First-principles data

With r2SCAN+U and HSE06, we obtain for tetragonal ZrTaVO6 [P4_2nm] a maximum polar-mode LO frequency ω_LO of 804 cm^-1.

With r2SCAN+rVV10, we obtain for tetragonal ordered Ba0.5Sr0.5Te [P4/mmm] (evaluated at temperature T = 300 K) a κ_L of 6.4 W/m-K, a phonon thermal conductivity of the isotopically pure crystal of 6.6 W/m-K, a phonon thermal conductivity for a grain size of 100 nm of 4.4 W/m-K, a lattice contribution to the thermal diffusivity of 6.4 mm²/s, a ρc_v of 1.01 MJ/(m³ K) and a heat-capacity-weighted anharmonic phonon linewidth as a percentage of frequency of 1.1.

Calculations on n-type carriers in trigonal Sr3MgSb2O9 [P-3m1] with r2SCAN with spin–orbit coupling yield a Seebeck coefficient at 600 K and a carrier concentration of 1e+18 cm⁻³ of -430 uV/K, a Seebeck coefficient at 600 K and a carrier concentration of 1e+19 cm⁻³ of -238 uV/K and a Seebeck coefficient at 600 K and a carrier concentration of 1e+20 cm⁻³ of -85 uV/K.

With HSE06 with spin–orbit coupling, we obtain for GeO [Pmn21] a n_i at 900 K of 4e+15 per cm³.

Calculations on tetragonal SrMn2P2 [I4/mmm] with r2SCAN meta-GGA (remark: without LO-TO splitting) yield a highest phonon wavenumber at q = 0 (without LO–TO splitting) of 315 cm^-1.

Calculations on tetragonal Y2Cu2O2TeSe [P4mm] with r2SCAN meta-GGA (remark: signs depend on the cell's orientation) yield a lattice contribution to the linear electro-optic coefficient r33 of 1.08 pm/V, a lattice contribution to the linear electro-optic coefficient r51 of 0.87 pm/V and a lattice contribution to the linear electro-optic coefficient r13 of 0.02 pm/V.

With r2SCAN with spin–orbit coupling, we obtain for electrons in TaRhSn [F-43m] (remark: The undoped crystal's own electrons and holes change the coefficient by 10 μV/K or more up to 10¹⁸ per cm³ at 900 K, and the second set's often at heavier doping and lower temperature too. Those values hang on the gap, and on giving electrons and holes the same relaxation time. HSE06 gives these bands a gap of 1.45 eV) a Seebeck coefficient at room temperature and a carrier concentration of 1e+18 cm⁻³ of -456 uV/K, a Seebeck coefficient at room temperature and a carrier concentration of 1e+19 cm⁻³ of -263 uV/K, a Seebeck coefficient at room temperature and a carrier concentration of 1e+20 cm⁻³ of -100 uV/K and a Seebeck coefficient at room temperature and a carrier concentration of 1e+21 cm⁻³ of -26 uV/K.

Calculations on orthorhombic TiO(IO3)2 [Cmc2_1] with r2SCAN+rVV10 yield a Ti RMS displacement per axis at 0 K of 0.040 angstrom, an I RMS displacement per axis at 0 K of 0.035 angstrom and an O RMS displacement per axis at 0 K of 0.063 angstrom.

Calculations on Be2SnGeP4 [I-4] (at 600 K) with r2SCAN meta-GGA yield a third- to second-order force ratio F_3/F_2 in percent at classical thermal displacements of 21, a % of heat-carrying phonon scattering from 4ph processes of 12 and a percentage contribution of tunneling to thermal conductivity of 1.

Calculations on triclinic MgFeV(P2O7)2 [P1] (evaluated at temperature T = 300 K) with r2SCAN+U yield a κ_lat (a axis) of 3.6 W/m-K, a κ_lat (b axis) of 2.9 W/m-K and a κ_lat (c axis) of 2.8 W/m-K.

Calculations on cubic ZrV2O7 [Pa-3] with r2SCAN meta-GGA yield an average on-site force constant of Zr of 305 N/m, an average on-site force constant of V of 795 N/m and an average on-site force constant of O of 243 N/m.

Calculations on InCr(BF4)F2 [P1] with r2SCAN+U yield an In-projected ⟨ω_ph⟩ of 82 cm^-1, a Cr-projected ⟨ω_ph⟩ of 220 cm^-1, a B-projected ⟨ω_ph⟩ of 889 cm^-1 and a F-projected ⟨ω_ph⟩ of 311 cm^-1.

With HSE06 with spin–orbit coupling, we obtain for n-type carriers in monoclinic YAl3N4 [Cm] a Seebeck coefficient at room temperature and a carrier concentration of 1e+18 cm⁻³ of -333 uV/K, a Seebeck coefficient at room temperature and a carrier concentration of 1e+19 cm⁻³ of -152 uV/K and a Seebeck coefficient at room temperature and a carrier concentration of 1e+20 cm⁻³ of -41 uV/K.

With r2SCAN meta-GGA, we obtain for BaSeO3 [Pnma] an optical dielectric constant of 3.19, an ionic part of the relative permittivity of 6.02, a refractive index n of 1.79, a birefringence of 0.052, a sub-bandgap reflectance of 0.080 and an electronic polarizability of 8.82 Å³ per formula unit.

Calculations on rhombohedral CsCa(NO2)3 [R3] with r2SCAN meta-GGA yield a Cs-projected ⟨ω_ph⟩ of 61 cm^-1, a Ca-projected ⟨ω_ph⟩ of 204 cm^-1, a N-projected ⟨ω_ph⟩ of 688 cm^-1 and an O-projected ⟨ω_ph⟩ of 416 cm^-1.

With r2SCAN+U, we obtain for monoclinic MnOF [C2/m] (evaluated at temperature T = 300 K) a phonon frequency at which cumulative κ_lat reaches 50% of the total of 109 cm^-1 and a phonon frequency at which cumulative κ_lat reaches 90% of the total of 286 cm^-1.